Calculated properties

1. gas-phase reaction SiCl(CH3)3 + cyclo[NHSiH2NHSiH2] → Si(CH3)3(cyclo[NSiH2NHSiH2]) + HCl, second reactant: a molecular model of a silazane ring of two Si; surface modeled: silicon nitride: ωB97X-D3(BJ) (remark: a structure keeps a stray imaginary mode) 298 K reaction entropy at 1 bar -2.1 J/(mol K), ΔZPE_rxn -10.1 kJ mol⁻¹
2. SiC (space group P63mc), (0001) surface, 4H polytype, 20.1 Å slab, relaxed in the 1×1 cell, cut between atomic planes 1.89 Å apart, with Si outermost on one side and C on the other, on the side cut with C outermost, for the C atom 2.37 Å below the outermost atom: DFT (r2SCAN) (remark: may depend on the slab's thickness) vertical shift from the bulk lattice site (positive towards the vacuum) -0.01 angstrom, magnitude of the lateral shift from the unrelaxed bulk position 0.00 angstrom, Bader effective charge Q -2.68 e, closest C-Si contact 1.879 angstrom, on-site magnetic moment m 0.10 μ_B
3. non-crystalline HfO₂ with 6.7 surface OH groups per square nanometer, reaction O-H* + Hf(NMe2)4 → O-Hf(NMe2)3* + HNMe2 (Hf(NMe2)4 = tetrakis(dimethylamido)hafnium) at a full inhibitor layer of benzenethiol (bound by PhSH + OH* → C6H5S* + H2O; 4.2 per nm²), A = 1.19 nm², P = 10 Pa: transition-state theory on ωB97M-V//r²SCAN+rVV10 (remark: not checked against measurements; from a constrained structure, not a true saddle; one patch of a glass that a learned potential made; with estimated vibrations) lg(k/s⁻¹) for the reaction starting from the adsorbed state, 250 °C -17.5
4. gaseous GaMe(OH2), name: aqua(methyl)gallium: CCSD(T)//ωB97X-D3(BJ) (remark: not checked against measurements; more diffuse functions might bind the anion more; the ion is at best metastable) anion VDE (anion is a weakly bound complex of fragments) 0.26 eV